Calculated properties

* tetragonal CaAg2SnTe4 [No. 121]: r2SCAN mean electron mass 0.19 electron masses
* monoclinic C8H6Te2 [No. 14], 1.5 GPa: r2SCAN (remark: doubtful) mean electron mass 1.74 electron masses
* cubic Cs2KYBr6 [No. 225], +3.6% biaxial strain parallel to (001): PBEsol mean electron mass 0.37 electron masses
* tetragonal zinc metastannate (ZnSnO3) [No. 127]: LDA mean electron mass 0.17 electron masses